{"formula": "Cd6ZnHg3Se2Te8", "sg": "Pm", "xc": "PBEsol+D3(BJ)", "remark": "doubtful: it includes the strain energy of another functional's geometry", "enthalpy of mixing ΔH_mix from the R3m end members Cd3Hg2SeTe4 and Cd3Zn2SeTe4 [meV/atom]": 0.981}
{"formula": "Cd3ZnHgSeTe4", "sg": "Pm", "xc": "HSE", "remark": "doubtful: it includes the strain energy of another functional's geometry", "enthalpy of mixing ΔH_mix from the R3m end members Cd3Hg2SeTe4 and Cd3Zn2SeTe4 [meV/atom]": -1.112}